{"formula": "K₃SbTe₄", "sg": "I4̄3m, #217", "xc": "B3LYP", "computed HOMO-LUMO gap [eV]": 1.488}
{"formula": "Co₂CuAl", "sg": "C2/c, #15", "xc": "EAM (force field)", "remark": "without LO-TO splitting", "highest-frequency Γ mode without LO–TO splitting [cm^-1]": 352}